Calculated properties

| compound | space group | system | functional | remark | result |
|---|---|---|---|---|---|
| Cd3Mg2SSe4 | Imm2, #44 | neutral cadmium vacancy (next to 1 S and 3 Se), 30 atoms/cell | r²SCAN | - | calculated widest gap near the Fermi level 1.678 eV; calculated gap between filled and empty levels 0.000 eV |
| Li2BaCd2Ge2 | R-3m | Ga substituting for Ge, 1 in 8 | MS-B86bl | doubtful: it includes the strain energy of another functional's geometry | substitution energy 0.43 eV |
| CN4Nb2Zr3 | Cm, #8 | neutral zirconium vacancy (site 2 of 3), 30 atoms/cell | HSE06 | - | density of states within about 0.4 eV of the Fermi level 0.228 states/eV per atom |
| Ti2PtAl3 | P63/mmc | - | BLYP | doubtful | volume 16.3 Å³/atom |